Calculated properties

When gaseous [LiI]2 (name: lithium iodide dimer) is calculated with B2GP-PLYP-D3(BJ)//ωB97X-D3(BJ) (remark: not checked against measurements), the vertical ionization potential is 9.02 eV, the adiabatic ionization energy (rearranged cation) is 8.31 eV, the vertical electron affinity is 0.18 eV, the AEA (anion rearranges) is 0.34 eV and the VDE of the anion after isomerisation is 1.51 eV.
We ran ωB97M-V//ωB97X-D3(BJ) on gaseous OsO2F2 (name: difluorodioxoosmium) (remark: not checked against measurements) and found that its vertical ionization potential is 11.06 eV, its adiabatic IE is 10.61 eV, its vertical electron affinity is 2.31 eV, its EA (adiabatic) is 3.03 eV and its VDE of the anion is 4.11 eV.
When gaseous ReH3 (name: rhenium trihydride) is calculated with PBE0-D3(BJ)//ωB97X-D3(BJ) (remark: not checked against measurements; a ground state's spin is unsure), the vertical ionization potential is 8.93 eV, the adiabatic IE is 7.72 eV and the vertical electron affinity is 1.27 eV.
When gaseous AsHPh (name: hydrido(phenyl)arsenic) is calculated with ωB97M-V//ωB97X-D3(BJ) (remark: not checked against measurements), the vertical ionization potential is 7.69 eV, the adiabatic IE is 7.60 eV, the vertical electron affinity is 1.31 eV, the EA (adiabatic) is 1.37 eV and the VDE of the anion is 1.37 eV.
When gaseous SiCl3(OSiH3) (name: trichloro(siloxy)silane) is calculated with CCSD(T)//ωB97X-D3(BJ) (remark: not checked against measurements), the vertical ionization potential is 11.84 eV, the adiabatic IE is 10.76 eV, the EA (adiabatic) is 0.38 eV and the VDE of the anion is 2.73 eV.
When gaseous ZnEt(OH) (name: ethyl(hydroxo)zinc) is calculated with PBE0-D3(BJ)//ωB97X-D3(BJ) (remark: not checked against measurements), the vertical ionization potential is 9.77 eV and the adiabatic IE is 9.19 eV.
When gaseous ZnMeEt (name: ethyl(methyl)zinc) is calculated with B2GP-PLYP-D3(BJ)//ωB97X-D3(BJ), the vertical ionization potential is 8.93 eV.
We ran ωB97M-V//ωB97X-D3(BJ) on gaseous IrH(chd) (name: (1,3-cyclohexadiene)hydridoiridium) (remark: not checked against measurements) and found that its vertical ionization potential is 7.64 eV, its adiabatic IE is 7.55 eV, its vertical electron affinity is 0.34 eV, its EA (adiabatic) is 0.61 eV and its VDE of the anion is 0.68 eV.
When gaseous RhF3 (name: rhodium trifluoride) is calculated with B2GP-PLYP-D3(BJ)//ωB97X-D3(BJ) (remark: not checked against measurements), the vertical ionization potential is 11.57 eV and the vertical electron affinity is 3.04 eV.
When gaseous BF2(NH3) (name: amminedifluoroboron) is calculated with ωB97M-V//ωB97X-D3(BJ) (remark: not checked against measurements), the vertical ionization potential is 6.90 eV, the EA (adiabatic, anion made up of loosely associated fragments) is 0.79 eV and the VDE of the anionic complex of weakly interacting fragments is 2.03 eV.
We ran CCSD(T)//ωB97X-D3(BJ) on gaseous Re(OH)2 (name: dihydroxorhenium) (remark: not checked against measurements; includes a large, rough spin-orbit shift; a ground state's spin is unsure) and found that its vertical ionization potential is 8.24 eV and its EA (adiabatic) is 1.04 eV.
When gaseous HfCl4(thf) (name: tetrachloro(tetrahydrofuran)hafnium) is calculated with r²SCAN-D4//ωB97X-D3(BJ) (remark: not checked against measurements), the vertical ionization potential is 9.85 eV, the adiabatic IE is 9.40 eV, the vertical electron affinity is 0.32 eV, the EA (adiabatic) is 0.57 eV and the VDE of the anion is 1.40 eV.
When gaseous ZnMe2(NMe3) (name: dimethyl(trimethylamine)zinc) is calculated with r²SCAN-D4//ωB97X-D3(BJ) (remark: not checked against measurements), the vertical ionization potential is 8.14 eV and the adiabatic IE is 7.25 eV.
When gaseous FeBr(CO)2 (name: bromodicarbonyliron) is calculated with ωB97M-V//ωB97X-D3(BJ) (remark: not checked against measurements; a ground state's spin is unsure), the vertical ionization potential is 8.20 eV and the adiabatic IE is 7.72 eV.
When gaseous (COF)2 (name: oxalyl fluoride) is calculated with B2GP-PLYP-D3(BJ)//ωB97X-D3(BJ), the vertical ionization potential is 12.43 eV, the adiabatic IE is 12.01 eV and the EA (adiabatic) is 1.45 eV.
We ran r²SCAN-D4//ωB97X-D3(BJ) on gaseous Mg(vinyl)Cl (name: chloro(vinyl)magnesium) (remark: not checked against measurements) and found that its vertical ionization potential is 9.55 eV, its adiabatic IE is 8.76 eV, its EA (adiabatic) is 0.76 eV and its VDE of the anion is 1.39 eV.